Computed values

We ran DFT (PBEsol) on Y6WO12 [R-3] and found that its mean high-frequency relative permittivity is 4.615, its directionally averaged long-wavelength refractive index is 2.148 and its n$_{e}$ − n$_{o}$ is -0.058. When SrCaGe$_{2}$TeS$_{3}$ [No. 6] is calculated with DFT (PBEsol) (remark: doubtful), the mean high-frequency relative permittivity is 9.309 and the directionally averaged long-wavelength refractive index is 3.051. When Ga$_{4}$AlP$_{4}$As [No. 44] (+0.8% (010) biaxial strain) is calculated with DFT (PBEsol) (remark: doubtful), the mean high-frequency relative permittivity is 10.70 and the directionally averaged long-wavelength refractive index is 3.272. When BaCu$_{2}$O$_{2}$ [No. 141] (shear strain of +4.5% between the [001] and [100] directions) is calculated with DFT (PBEsol) (remark: doubtful), the mean high-frequency relative permittivity is 6.286 and the directionally averaged long-wavelength refractive index is 2.507. When CaYCuSe$_{3}$ [No. 63] is calculated with DFT (PBEsol) (remark: doubtful), the mean high-frequency relative permittivity is 8.454 and the directionally averaged long-wavelength refractive index is 2.908. We ran r2SCAN meta-GGA on SbInO$_{3}$ [No. 62] and found that its mean high-frequency relative permittivity is 5.415 and its directionally averaged long-wavelength refractive index is 2.327. When Ag$_{3}$AlGa$_{2}$O$_{6}$ [No. 12] is calculated with DFT (PBEsol) (remark: doubtful), the mean high-frequency relative permittivity is 6.220 and the directionally averaged long-wavelength refractive index is 2.494. When Cs$_{5}$K$_{3}$S$_{2}$Se$_{2}$ [No. 8] is calculated with DFT (PBEsol), the mean high-frequency relative permittivity is 3.550 and the directionally averaged long-wavelength refractive index is 1.884. When Na3WO3F3 [R3] is calculated with AK13, the mean high-frequency relative permittivity is 2.197, the directionally averaged long-wavelength refractive index is 1.482 and the n$_{e}$ − n$_{o}$ is -0.072. When BaSr$_{4}$N$_{2}$S$_{2}$ [No. 12] is calculated with r²SCAN+D3(BJ) (remark: doubtful), the mean high-frequency relative permittivity is 5.324 and the directionally averaged long-wavelength refractive index is 2.308. When BaSrLa2F10 [C2] is calculated with r2SCAN meta-GGA, the mean high-frequency relative permittivity is 2.458 and the directionally averaged long-wavelength refractive index is 1.568. When MgH$_{4}$O$_{2}$I$_{2}$ [No. 12] is calculated with DFT-LDA, the mean high-frequency relative permittivity is 3.029 and the directionally averaged long-wavelength refractive index is 1.740. When Fr$_{2}$NbSeI$_{5}$ [No. 107] is calculated with r2SCAN meta-GGA (remark: doubtful), the mean high-frequency relative permittivity is 4.450 and the directionally averaged long-wavelength refractive index is 2.110. We ran r2SCAN meta-GGA on NaBaAgSnS$_{4}$ [No. 82] and found that its mean high-frequency relative permittivity is 5.074 and its directionally averaged long-wavelength refractive index is 2.252. When SrZnSeO$_{5}$ [No. 15] is calculated with r²SCAN+D3(BJ)-ATM, the mean high-frequency relative permittivity is 4.157 and the directionally averaged long-wavelength refractive index is 2.039. We ran r2SCAN meta-GGA on tristrontium diarsenide [No. 164] (remark: doubtful: it relaxed to a cell whose proportions differ from the given one's by over 8%) and found that its mean high-frequency relative permittivity is 6.786 and its directionally averaged long-wavelength refractive index is 2.605.